At the r2SCAN level, an ordered alloy with Ge substituting for 1 of 32 Si atoms in Si (silicon) [Fd-3m, no. 227] (neutral Si<sub>31</sub>Ge supercell, space group I-43m, uniaxial tension along [111], all other stress components relaxed) shows a min. Si-Si distance at max. stress (neighbors defined at zero strain) of 2.38 Å, a length of the longest original Si–Si bond at the stress maximum of 2.76 Å, a shortest Si–Ge bond length at peak stress among bonds present in the unstrained crystal of 2.43 Å and a maximum Si–Ge bond length at peak stress (bonds as defined in the unstrained crystal) of 2.79 Å.
According to r2SCAN, the twin boundary on (103) in C54 TiSi<sub>2</sub> (axes labelled so that a < b < c) has a nearest-neighbour Si–Si spacing (minimum) of 2.47 Å, a d<sub>min</sub>(Si-Ti) of 2.50 Å and a nearest-neighbour Ti–Ti spacing (minimum) of 2.66 Å.
At the r2SCAN level, the Σ13 (510)[001] symmetric tilt grain boundary in C11b WSi2 shows a nearest-neighbour Si–Si spacing (minimum) of 2.43 Å, a d<sub>min</sub>(Si-W) of 2.44 Å and a nearest-neighbour W–W spacing (minimum) of 3.02 Å.